We ran HSE06 on AuFe4Nb [F-43m, No. 216] and found that its N(E) within ~0.2 eV of E_F is 0.279 states/eV per atom, its near-E_F spin polarization is 2.94 % and its highest spin moment of any atom is 3.078 Bohr magnetons.
When CdBa2H6 [P-3m1, No. 164] (lattice parameters set to Ba2MgH6 values) is calculated with TM, the computed smallest direct gap is 1.790 eV.
We ran PET-OMat-S (machine-learned potential) on CdSr2P2 [P3m1, No. 156] and found that its ΔE_f is -0.83 eV atom⁻¹.
When GaNaO2 [I-42d, No. 122] is calculated with r²SCAN (remark: without LO-TO splitting), the highest Γ-point phonon frequency is 738 cm^-1.
When D019 SnFe3 [P63/mmc, No. 194] (under uniaxial strain of +1% in the [1-100] direction, other dimensions fixed) is calculated with HSE06, the computed VBM–CBM gap is 0.00 eV.
When PdCo2FeN [P4/mmm, No. 123] is calculated with PBEsol, the average volume per atom is 10.6 Å3/atom.
When Al3AgTi [P3m1, No. 156] is calculated with r2SCAN-L, the average volume per atom is 18.1 Å3/atom.
When HgCdRb2Sb2 [P-6m2, No. 187] is calculated with PET-MAD-S 1.6 (machine-learned potential), the bulk modulus B_0 is 24 GPa.
When SnLiCsBr4Cl2 [C2, No. 5] is calculated with MACE-MPA-0+D3(BJ) (machine-learned potential), the isotropic aggregate V_S is 1.169 km/s and the Debye temperature (elastic) is 118.7 K.
We ran LDA on AgKBr2 [P4/nmm, No. 129] and found that its computed VBM–CBM gap is 1.06 eV.
When TiHf2S6 [P-3m1, No. 164] is calculated with rev-vdW-DF2, the average volume per atom is 20.6 Å3/atom.
When CuKH2 [I-42d, No. 122] is calculated with r²SCAN, the ΔE_f is -0.15 eV atom⁻¹.